DFT results

1. Ir2Si3 (P-3m1): HSE06 lowest optical-branch frequency at the BZ center (negative for an imaginary mode) 89.75 1/cm
2. L12 Ag3In, +5.4% [110]/[001] shear strain: LDA (remark: doubtful) E(ε) − E(0) 4.581 meV/atom
3. Ge2ClF5 (I4mm, no. 107): HSE06 calculated band gap 4.46 eV
4. GaBAs2 (P3m1, no. 156), biaxially strained by +2.4% in the (0001) plane: PBEsol mean atomic volume 18.7 Å^3/atom
5. Mg2SeTe (R-3m, no. 166), biaxially strained by -2.4% in the (0001) plane: HSE06 calculated min. direct gap 2.055 eV
6. AlBNAs (R3m, no. 160), biaxially strained by -2% in the (11-20) plane: PBEsol on HSE06 bands with spin–orbit coupling mean mobility of electrons over crystal directions at room temperature 449.6 cm²/(V s), average in-plane electron mobility at room temperature (strain plane) 442.9 cm²/(V s), electron mobility μ_⊥ (perpendicular to the strained plane, T = 300 K) 463.0 cm²/(V s)
7. Ti2WAl3 (Cmmm, no. 65): r²SCAN density of states within about 0.2 eV of the Fermi energy 0.654 states/eV per atom, direction-averaged ω_p 4.522 eV, (ρλ)_avg over directions 11.14 10⁻¹⁶ Ω m²
8. Zn3V2O8 (P-1, no. 2), at a pressure of 5 GPa: MACE-MPA-0 (machine-learned potential) (remark: without LO-TO splitting) highest-frequency Γ mode without LO–TO splitting 872 1/cm
9. Ba2SF2 (P-3m1, no. 164): PET-MAD-S 1.6+D3(BJ) (machine-learned potential) bulk elastic modulus 54 GPa
10. CrB-type ScSi (Cmcm, no. 63), -3% [010] uniaxial strain, lateral dimensions fixed: HSE06 (remark: without LO-TO splitting) highest-frequency Γ mode without LO–TO splitting 422 1/cm
11. ScZrSn (I4mm, no. 107): OFR2 (remark: doubtful: it relaxed to a cell whose proportions differ from the given one's by over 8%) calculated band gap 0.00 eV
12. Sn2SiGe2 (Imm2, no. 44): optB88-vdW ΔH_f 0.11 eV/atom
13. FeGe2 (Fmmm): HISS magnetic moment per atom 0.00 Bohr magnetons per atom
14. GaGeP (P3m1, no. 156), +3% [0001]/[11-20] shear strain: HSE06 lowest optical-branch frequency at the BZ center (negative for an imaginary mode) 66.30 1/cm
15. Ca2HgNSb (P4/mmm, no. 123): HSE12 density of states within about 0.2 eV of the Fermi energy 0.143 states/eV per atom, Voigt–Reuss–Hill shear modulus 38.78 GPa, Young's modulus E in the Hill approximation 97.47 GPa, c11 116.6 GPa, c12 24.80 GPa, c13 52.95 GPa
16. TiNi2 (Fd-3m, no. 227), ε_[001] = -0.8%, uniaxial: r²SCAN mean atomic volume 12.2 Å^3/atom
17. rock-salt YN (Fm-3m, no. 225), +3.6% [001]/[110] shear strain: MACE-MPA-0 (machine-learned potential) (remark: without LO-TO splitting) highest-frequency Γ mode without LO–TO splitting 201 1/cm
18. CrFe2Pd2 (Fmmm): rMS-RPBEl (remark: doubtful: the cell and its end members may not have kept one structure) ΔH_mix relative to Cr3Pd2 (I4/mmm) and Fe3Pd2 (I4/mmm) 45.79 meV/atom
19. C3BrN (P21/m, no. 11): PET-MAD-S 1.6+D3(BJ) (machine-learned potential) bulk elastic modulus 12 GPa
20. NiAl2 (P-62m, no. 189): HSE06 calculated band gap 0.00 eV
21. CsI2Cl (R-3m, no. 166): PBEsol mean atomic volume 42.1 Å^3/atom
22. Y4Sc2WO12 (P1): PBEsol average high-frequency dielectric constant 4.791, mean long-wavelength refractive index 2.189
23. SrZn2GaSi (I4mm), +2.4% uniaxial strain along [100]: r²SCAN unit-cell parameter c 10.62 Å, theoretical density 5.324 g/cm³, average nearest-neighbor distance ⟨d_NN⟩ 2.673 Å, min. Ga–1NN distance 2.480 Å, d_max from Ga to its first coordination shell 2.610 Å, avg. transverse strain ε_T -0.465 %
24. RbF2 (I4/mmm, no. 139), ε_[100] = +2%, uniaxial: PBEsol density of states within about 0.2 eV of the Fermi energy 1.242 states/eV per atom, Fermi velocity averaged over the Fermi surface 1.523 10⁵ m/s, E(ε) − E(0) 0.541 meV/atom, uniaxial stress (tension positive) 0.544 GPa